With r2SCAN+rVV10, we obtain for NiAgAl3 (space group P3m1) a near-Fermi-level density of states (DOS, window half-width ≈ 0.4 eV) of 0.209 states/eV per atom. With DFT-PBE, we obtain for GeSi$_{7}$C$_{7}$Sn (space group P3m1) (under uniaxial strain of +1% in the [0001] direction) a near-Fermi-level density of states (DOS, window half-width ≈ 0.4 eV) of 0.144 states/eV per atom. Calculations on RuTa2NbO8 (space group Cmmm) (on the lattice of RuIr2NbO8) with DFT-PBE yield a near-Fermi-level density of states (DOS, window half-width ≈ 0.4 eV) of 0.356 states/eV per atom. With DFT (LDA), we obtain for Nb4Zn3Ga6Si3 (space group Pmm2) a near-Fermi-level density of states (DOS, window half-width ≈ 0.4 eV) of 0.282 states/eV per atom. With SCAN, we obtain for ordered W$_{0.25}$Mo$_{0.75}$C (space group P6$_{3}$/mmc) (+1.2% biaxial strain parallel to (0001)) a near-Fermi-level density of states (DOS, window half-width ≈ 0.4 eV) of 0.345 states/eV per atom. With PBE+D3(BJ), we obtain for ordered TaW$_{0.5}$Mo$_{0.5}$S$_{4}$ (space group Pmm2) (under uniaxial strain of +0.8% in the [100] direction) a near-Fermi-level density of states (DOS, window half-width ≈ 0.4 eV) of 0.410 states/eV per atom, a ΔE vs. the undeformed cell of 0.692 meV/atom and a σ$_{uniaxial}$ (tensile > 0) of 1.634 GPa. With DFT-PBEsol, we obtain for W$_{3}$Ta$_{3}$C$_{4}$ (space group P3m1) a near-Fermi-level density of states (DOS, window half-width ≈ 0.4 eV) of 0.412 states/eV per atom. With vdW-DF-C09, we obtain for stage-2 LiC$_{12}$ a near-Fermi-level density of states (DOS, window half-width ≈ 0.4 eV) of 0.127 states/eV per atom. Calculations on 9R Li with WC yield a near-Fermi-level density of states (DOS, window half-width ≈ 0.4 eV) of 0.468 states/eV per atom. With LAK, we obtain for ordered Hf$_{0.5}$Zr$_{0.5}$N (space group Amm2) a near-Fermi-level density of states (DOS, window half-width ≈ 0.4 eV) of 0.230 states/eV per atom. With r2SCAN+D3(BJ), we obtain for AuInO (space group Cmme) a near-Fermi-level density of states (DOS, window half-width ≈ 0.4 eV) of 0.123 states/eV per atom. Calculations on Sn$_{3}$Ag$_{5}$Co$_{4}$ (space group P3m1) with DFT-PBEsol yield a near-Fermi-level density of states (DOS, window half-width ≈ 0.4 eV) of 0.789 states/eV per atom, a spin polarization near the Fermi level of -46.11 % and a highest spin magnetic moment among all atomic sites of 1.710 μB. Calculations on SnSi7 (space group P21/m) with GFN1-xTB (tight binding) yield a near-Fermi-level density of states (DOS, window half-width ≈ 0.4 eV) of 0.128 states/eV per atom. With DFT-r2SCAN, we obtain for Nb$_{3}$Ta$_{2}$HfC$_{6}$ (space group Cm) (-3% biaxial strain parallel to (100)) a near-Fermi-level density of states (DOS, window half-width ≈ 0.4 eV) of 0.300 states/eV per atom. With DFT-PBEsol, we obtain for WFeN$_{2}$ (space group P$\bar{6}$m2) (+2.25% shear, axes [11$\bar{2}$0] and [0001]) a near-Fermi-level density of states (DOS, window half-width ≈ 0.4 eV) of 0.550 states/eV per atom, a highest spin magnetic moment among all atomic sites of 2.393 μB, a ΔE vs. the undeformed cell of 0.474 meV/atom and a τ of 1.006 GPa. Calculations on Co$_{6}$MgGe$_{3}$Si$_{3}$ (space group P$\bar{6}$m2) with DFT-r2SCAN yield a near-Fermi-level density of states (DOS, window half-width ≈ 0.4 eV) of 0.427 states/eV per atom. With DFT-PBEsol, we obtain for Cu2Cd (space group P63/mmc) (+1% uniaxial strain along [11-20]) a near-Fermi-level density of states (DOS, window half-width ≈ 0.4 eV) of 0.353 states/eV per atom, a ΔE vs. the undeformed cell of 0.423 meV/atom and a σ$_{uniaxial}$ (tensile > 0) of 1.044 GPa. With DFT-PBE, we obtain for Al$_{3}$Ga$_{3}$N$_{5}$As (space group Cm) (+2% biaxial strain parallel to (001)) a near-Fermi-level density of states (DOS, window half-width ≈ 0.4 eV) of 0.043 states/eV per atom, a ΔE vs. the undeformed cell of 8.473 meV/atom and a mean in-plane normal stress in the tension-positive convention of 5.229 GPa. Calculations on ReWS$_{2}$Se$_{2}$ (space group Pm) with DFT-r2SCAN yield a near-Fermi-level density of states (DOS, window half-width ≈ 0.4 eV) of 0.377 states/eV per atom. With optB86b-vdW, we obtain for HfGeTi2Se8 (space group Pmm2) a near-Fermi-level density of states (DOS, window half-width ≈ 0.4 eV) of 0.323 states/eV per atom. With DFT-PBE, we obtain for IrRu$_{6}$ (space group P$\bar{3}$m1) (+1.6% biaxial strain parallel to (10$\bar{1}$0)) a near-Fermi-level density of states (DOS, window half-width ≈ 0.4 eV) of 0.887 states/eV per atom. With PBE+rVV10L, we obtain for ZrV (space group Pm$\bar{3}$m) (under uniaxial strain of -1.2% in the [001] direction) a near-Fermi-level density of states (DOS, window half-width ≈ 0.4 eV) of 1.153 states/eV per atom, a highest spin magnetic moment among all atomic sites of 1.932 μB, a ΔE vs. the undeformed cell of 0.766 meV/atom and a σ$_{uniaxial}$ (tensile > 0) of -0.995 GPa. Calculations on W3ReS2Se6 (space group Pm) with LAK yield a near-Fermi-level density of states (DOS, window half-width ≈ 0.4 eV) of 0.203 states/eV per atom. With DFT-PBE, we obtain for ordered W$_{0.5}$Mo$_{0.5}$Te$_{2}$ (space group P2$_{1}$/m) a near-Fermi-level density of states (DOS, window half-width ≈ 0.4 eV) of 0.332 states/eV per atom. Calculations on Pd$_{3}$Hf (space group R$\bar{3}$m) with DFT-r2SCAN yield a near-Fermi-level density of states (DOS, window half-width ≈ 0.4 eV) of 0.200 states/eV per atom. With DFT-r2SCAN, we obtain for WVO$_{5}$ (space group Pmn2$_{1}$) (-1.2% biaxial strain parallel to (001)) a near-Fermi-level density of states (DOS, window half-width ≈ 0.4 eV) of 0.128 states/eV per atom, a spin polarization near the Fermi level of 76.79 %, a highest spin magnetic moment among all atomic sites of 0.913 μB, a ΔE vs. the undeformed cell of 3.359 meV/atom and a mean in-plane normal stress in the tension-positive convention of -3.173 GPa. With DFT-r2SCAN, we obtain for HfTa3O8 (space group P4/mmm) (remark: doubtful) a near-Fermi-level density of states (DOS, window half-width ≈ 0.4 eV) of 0.717 states/eV per atom. With DFT-PBEsol, we obtain for WNb$_{3}$O$_{8}$ (space group Cmmm) (-0.75% biaxial strain parallel to (100)) a near-Fermi-level density of states (DOS, window half-width ≈ 0.4 eV) of 0.451 states/eV per atom, a ΔE vs. the undeformed cell of 2.837 meV/atom and a mean in-plane normal stress in the tension-positive convention of -4.885 GPa. With optB88-vdW, we obtain for Mo$_{2}$WN$_{3}$ (space group P$\bar{3}$m1) a near-Fermi-level density of states (DOS, window half-width ≈ 0.4 eV) of 0.459 states/eV per atom. With PBE+D3(BJ), we obtain for Pt$_{3}$NbS$_{6}$Se$_{2}$ (space group P2/m) (remark: doubtful) a near-Fermi-level density of states (DOS, window half-width ≈ 0.4 eV) of 0.360 states/eV per atom. With rev-vdW-DF2, we obtain for ordered Hf$_{0.25}$Zr$_{0.25}$Ti$_{0.5}$Se$_{2}$ (space group P3m1) (+2% equibiaxial strain in (0001), other strain components zero) a near-Fermi-level density of states (DOS, window half-width ≈ 0.4 eV) of 0.336 states/eV per atom, a ΔE vs. the undeformed cell of 6.854 meV/atom and a mean in-plane normal stress in the tension-positive convention of 2.413 GPa. Calculations on Co3Ni2Si10 (space group I4/mmm) (-0.8% biaxial strain in the (110) plane) with DFT-PBE yield a near-Fermi-level density of states (DOS, window half-width ≈ 0.4 eV) of 0.221 states/eV per atom, a ΔE vs. the undeformed cell of 1.102 meV/atom and a mean in-plane normal stress in the tension-positive convention of -1.645 GPa.